a mean-field microkinetic model on optB88-vdW//rev-vdW-DF2 (worse than guessing on published processes) gives the [Cu(iPr-amd)]2-then-Si2H6 thermal ALD process for Cu on Cu(111) (doses: 10 Pa for 2 s then 100 Pa for 10 s, with 5 s purges, iPr-amd: N,N'-diisopropylacetamidinate) (remark: this model missed its lab check; the precursor already loosens a ligand as it lands; the model has no sink for the precursor's carbon, so any that stays limits growth; unlimited, CVD-like growth from an endless supply of gas, with solid Si favoured) a net growth per cycle (GPC) of Cu at 100 °C of 13 atoms/nm², a net growth per cycle (GPC) of Cu at 200 °C of 440 atoms/nm² and a net growth per cycle (GPC) of Cu at 300 °C of 8400 atoms/nm².